DFT results

Formula, System, Functional, Remark, Result
reaction Rh(cod)(Cp)* → Rh(cyclo[CCHCHCHCH])(cod)* + H* on Rh(111) precovered with 10.2 H per nm², "1.57 nm² cell, cod: 1,5-cyclooctadiene", harmonic transition-state theory on RPBE//rev-vdW-DF2, "the barrier may be too high, as the path starts above the reactants' lowest state; any barrier to entering the layer is left out; may be too fast, as any rise to the separated fragments isn't counted", "log10 of the reactive sticking probability at 300 °C, assuming no blocking by the layer -12.2"
amorphous HfO2 with 6.7 OH per 100 Å² of surface, "reaction [C4H10O3P]H* + Hf(NEtMe)4 → [C4H10O3P]Hf(NEtMe)3* + HNEtMe (Hf(NEtMe)4 = tetrakis(ethylmethylamido)hafnium) at a full inhibitor layer of butylphosphonic acid (bound by BuPO3H2 + OH* → PC4H10O3* + H2O; 3.3 per nm²), 1.19 nm² cell", rev-vdW-DF2//r2SCAN+rVV10, not checked against measurements; one patch of a glass that a learned potential made, "reaction energy with the products still adsorbed, referenced to the separated reactants -0.97 eV; energy of the separated products relative to the separated reactants -0.43 eV"
"Al,Gd-codoped m-ZrO2 (P21/c), 6.25% Al and 6.25% Gd per cation site, compensating V_O on 3.12% of O sites", "stress-free, one quasi-random Zr28Al2Gd2O62 cell", r2SCAN, not checked against measurements, shortest axis of the pseudocubic unit cell 5.168 Å; intermediate pseudocubic lattice parameter 5.191 Å; longest edge of the pseudocubic cell 5.360 Å
regular O atom near the interface of amorphous Al2O3 on β-Ga2O3(-201), "1.1 Å into the amorphous Al2O3 from interface 1, total charge +1, reaction: O-H → H on another O, sought towards the channel's middle", r2SCAN, one path at one site in one model; the start is hardly a minimum; not checked against measurements, activation energy of the forward reaction 0.02 eV
N DB with two Si back bonds near the Si4O5N2/(001) Si interface, "4.6 Å into the amorphous Si4O5N2 from interface 2, total charge 0, reaction: N-H → bare N + H on a nearby anion", RPBE, one path at one site in one model; not checked against measurements, "activation energy of the forward reaction 2.62 eV; activation energy for the reverse reaction, Ea,r 0.51 eV; EFS − EIS 2.10 eV"
gaseous CdF, -, PBE0-D3(BJ), -, "dipole moment of the molecule, μ 3.69 D; ε_HOMO -6.68 eV; computed ΔE_HOMO-LUMO 2.90 eV; ZPE correction to the electronic energy 3.1 kJ mol⁻¹; entropy at 298 K and standard pressure 242 J/(mol K); ω of the strongest IR band (harmonic) 511 cm-1"
alpha-aluminium oxide, "Ge replacing Al, charge -2, spin 1/2, about C3 symmetry, nucleus: O with 3 Al at 1.80 to 1.88 Å and 1 Ge at 2.05 Å, 2.05 Å from the atom with the most spin, mean of 3 alike", PBEsol on HSE06 geometries, this charge is never the stable one, Fermi contact hyperfine coupling a_iso of ¹⁷O 6.35 MHz; ¹⁷O anisotropic hfi parameter (A∥ − a)/2 -3.34 MHz; nuclear quadrupole coupling constant of ¹⁷O -2.22 MHz; net spin within the atom's Voronoi cell 0.025 electrons
gaseous SiCl3(OtBu)⁻, "doublet, anion of: (tert-butoxy)trichlorosilane", ωB97X-D3(BJ), -, max. bond angle Cl-Si-O 101 °
gallium mononitride, "N self-interstitial paired with Al replacing Ga, charge +2, spin 1/2, about C1 symmetry, nucleus: Ga with 4 N at 1.94 to 1.96 Å, 3.95 Å from the atom with the most spin", HSE06, the isotropic part lacks core polarization, A_iso(⁶⁹Ga) -7.79 MHz; Ga-69 dipolar hyperfine constant A_dip (A∥ = A_iso + 2A_dip) 0.48 MHz
aqueous cleavage of the Si-Cl bond of Si(OSiH3)2(OH)-Cl (a cluster model of SiO2 with leftover Cl) by HF, "3 further explicit waters, etchant at 1 mol/L, an alternative to the lowest path found, direct path with no adduct", LC-ωPBE-D3(BJ)/SMD//B3LYP-D4, this method missed its lab check, Gibbs free energy barrier at 25 °C (largest rise from the reactants or any preceding minimum) 51.5 kJ mol⁻¹
hexagonal boron nitride, "H interstitial defect paired with a H interstitial defect, at the measured lattice, charge +1, spin 1/2, about Cs symmetry, nucleus: B with 3 N at 1.44 to 1.45 Å, 3.03 Å from the atom with the most spin, mean of 2 alike", HSE06, this charge is never the stable one; in a test radical the isotropic part was over 25% off the all-electron value, principal ¹¹B hyperfine coupling constant of smallest magnitude -3.49 MHz; ¹¹B principal hyperfine component A2 (intermediate in magnitude) -5.98 MHz; principal ¹¹B hyperfine coupling constant with the largest absolute value -6.80 MHz; core-polarization correction to the ¹¹B Fermi-contact hyperfine coupling 0.43 MHz
Si–O bond-breaking reaction between HF and the borosilicate glass model anion Si(OH)3-OB(OH)3⁻ under aqueous conditions, "3 further explicit waters, etchant at 1 mol/L, associative path", LC-ωPBE-D3(BJ)/SMD//B3LYP-D4, this method missed its lab check, "relative Gibbs energy of the pre-reactive complex (25 °C, separated reactants as zero) 1.1 kJ mol⁻¹; Gibbs free energy of the first transition state (Si-F bond formation and H transfer) relative to the separated reactants at 25 °C 61.0 kJ mol⁻¹; ΔG(INT) vs. separated reactants (adduct, 25 °C) 13.7 kJ mol⁻¹; ΔG of TS2 vs. separated reactants (Si–O cleavage, 25 °C) 21.4 kJ mol⁻¹; Gibbs free energy of the product complex relative to the separated reactants at 25 °C -5.4 kJ mol⁻¹"
Li single atom + V_S(top) in free-standing 1T-HfS2 monolayer, -, rev-vdW-DF2 on r2SCAN+rVV10 geometries, not checked against measurements; a trap on the path costs more to leave, "permeation barrier through the sheet from the upper side, relative to the adsorption site where the atom lands 1.86 eV; permeation barrier through the sheet from the lower side, relative to the adsorption site where the atom lands 2.08 eV"
amorphous SiO2 with 4.1 OH per nm², "reaction O-H* + Ru(EtCp)2 → O-Ru(EtCp)* + EtCpH (Ru(EtCp)2 = bis(ethylcyclopentadienyl)ruthenium) at a full inhibitor layer of butanoic acid (bound by nPrCOOH + OH* → C4H7O2* + H2O; 3.4 per nm²), 1.45 nm² cell", ωB97M-V//r2SCAN+rVV10, not checked against measurements; one patch of a glass that a learned potential made; the slab has a lower form, "reaction energy with the products still adsorbed, referenced to the separated reactants 1.78 eV; energy of the separated products relative to the separated reactants 2.07 eV"
gaseous BH2(NH2)⁺, "doublet, cation of: aminoborane", ωB97X-D3(BJ), -, B Hirshfeld charge 0.39 e; Hirshfeld partial charge of each terminal H ligand at the B center 0.05 e; stockholder (Hirshfeld) charge on the amido ligand 0.52 e; Hirshfeld atomic spin population of boron 0.08; Hirshfeld Nα − Nβ for each terminal H on the central B 0.09; Hirshfeld spin population of the amido group 0.75
polar o-phase (Pca21) ZrO2 (111) film with 5 layers of metal ions and vacuum on both sides, "polar axis c, with 1 HF taken up on each face per 46 Å² cell", r2SCAN+rVV10, not checked against measurements; it may have no barrier to the lower form; only metastable, "ratio of mid-film to bulk polar displacement along the bulk polar direction 74 %; magnitude of the in-plane cation off-centering relative to the anions at the slab center 0.213 Å; polar shift of the cation sublattice against the anion sublattice at the slab center, toward the positive face 0.070 Å"